Compound	Space group	Case	Theory	Substitution energy [eV]
Hg2Zn3S5	Cm	Ga substituting for Zn (site 3 of 3), 1 in 9	r2SCAN	1.1
TaB2 (tantalum diboride)	P-3m1	Ta-site Ga (Ga_Ta), 1 in 18	PBEsol	4.0